niobium digermanide (NbGe2) in Pnma, No. 62 was studied in anisotropic Eliashberg theory in r²SCAN, where its anisotropic Eliashberg Tc with the r2SCAN functional (incl. SOC correction, if any) equals 3.9 K.
Within DFT-HSE06, palladium(IV) oxide (PdO2) in Pnnm, No. 58 is found to have a computed min. direct gap of 1.91 eV.